{"formula": "melt-quenched amorphous InGaZnO4 (quench rate 270 K/ps)", "case": "O atom (neighbours Ga at 1.85 Å (which has 4 O), In at 2.11 Å (5 O), In at 2.13 Å (5 O); 2.42 Å from the defect) at an O vacancy (charge +2; the missing O was bonded to 1 In, 1 Ga and 2 Zn; nearest metals Ga at 2.2 Å, In at 2.4 Å, Zn at 2.7 Å, Zn at 2.9 Å and Ga at 3.3 Å)", "xc": "LAK on r2SCAN geometries", "remark": "such values missed their lab check; a learned potential made the glass", "¹⁷O C_Q [MHz]": 6.20, "asymmetry η_Q of the quadrupole coupling tensor": 0.38}
{"formula": "amorphous In-Ga-Zn oxide (In:Ga:Zn = 4:2:3)", "case": "O atom (bonded to 2 In and 2 Zn; 3.70 Å from the defect) at an O vacancy holding two H (charge 0; as two H on metals; the missing O was bonded to 3 In and 1 Zn; nearest metals Zn at 2.1 Å, In at 2.2 Å, In at 2.3 Å, In at 2.5 Å and Zn at 3.1 Å)", "xc": "HSE06 on r2SCAN geometries", "remark": "such values missed their lab check; a learned potential made the glass", "¹⁷O C_Q [MHz]": 3.40}
{"formula": "amorphous In-Ga oxide (In:Ga = 1:1)", "case": "O atom (bonded to 2 In and 1 Ga; 3.11 Å from the defect) at interstitial H (charge -1; as a hydroxyl; nearest metals In at 2.7 Å, In at 2.7 Å, Ga at 2.9 Å, In at 3.0 Å and In at 3.0 Å)", "xc": "LAK on r2SCAN geometries", "remark": "such values missed their lab check; a learned potential made the glass; metals trap two of the electrons, and in HSE06 such forms are almost never as stable as charge +1", "¹⁷O C_Q [MHz]": 4.90}
{"formula": "amorphous In-Ga-Zn oxide (In:Ga:Zn = 2:2:1)", "case": "O atom (bonded to 3 In and 1 Zn; 3.00 Å from the defect) at interstitial H (charge -1; as H on metal; nearest metals In at 1.9 Å, In at 2.0 Å, In at 2.8 Å, In at 3.1 Å and In at 3.4 Å)", "xc": "LAK on r2SCAN geometries", "remark": "such values missed their lab check; a learned potential made the glass; usually not the lowest form at this charge", "¹⁷O C_Q [MHz]": -2.52}
{"formula": "amorphous mixed oxide of indium, gallium and zinc in the atomic proportions 3:1:2", "case": "O atom (bonded to 2 Ga and 1 Zn; 2.56 Å from the defect) at an O vacancy (charge +2; the missing O was bonded to 1 In, 1 Ga and 2 Zn; nearest metals Ga at 1.9 Å, In at 2.4 Å, Zn at 2.4 Å, Zn at 2.9 Å and Zn at 3.0 Å)", "xc": "HSE06 on r2SCAN geometries", "remark": "such values missed their lab check; a learned potential made the glass; includes a lasting rearrangement of the glass", "¹⁷O C_Q [MHz]": 3.38}
{"formula": "amorphous mixed oxide of indium, gallium and zinc in the atomic proportions 2:1:1", "case": "O atom (bonded to 1 In, 1 Ga and 1 Zn; 3.92 Å from the defect) at interstitial H (charge +1; as a hydroxyl; nearest metals Zn at 2.5 Å, In at 2.5 Å, In at 2.6 Å, Ga at 2.7 Å and In at 3.1 Å)", "xc": "HSE06 on r2SCAN geometries", "remark": "such values missed their lab check; a learned potential made the glass", "¹⁷O C_Q [MHz]": 6.03}
{"formula": "amorphous mixed oxide of indium, gallium and zinc in the atomic proportions 1:3:2", "case": "O atom (bonded to 2 Ga and 1 Zn; 3.44 Å from the defect) at interstitial H (charge -1; as a hydroxyl; nearest metals Zn at 2.2 Å, Ga at 2.5 Å, Ga at 2.7 Å, In at 2.8 Å and Ga at 3.0 Å)", "xc": "HSE06 on r2SCAN geometries", "remark": "such values missed their lab check; a learned potential made the glass; it may ionize in a larger cell; metals trap two of the electrons, and in HSE06 such forms are almost never as stable as charge +1; includes a lasting rearrangement of the glass", "¹⁷O C_Q [MHz]": 4.39}
{"formula": "amorphous indium-gallium oxide (3:1 In:Ga)", "case": "O atom (bonded to 2 In and 1 Ga; 2.67 Å from the defect) at interstitial H (charge -1; as H on metal; nearest metals In at 1.8 Å, In at 1.9 Å, Ga at 2.8 Å, Ga at 3.0 Å and Ga at 3.7 Å)", "xc": "LAK on r2SCAN geometries", "remark": "such values missed their lab check; a learned potential made the glass; usually not the lowest form at this charge", "¹⁷O C_Q [MHz]": 4.95}